Calculated properties

tetragonal Co2YGeB [I4mm] by DFT-r2SCAN → mean interband ε2 from 800 to 2500 nm 23
tetragonal GaZn2Rh4Ge [P4/mmm] by DFT-r2SCAN → mean interband ε2 from 800 to 2500 nm 18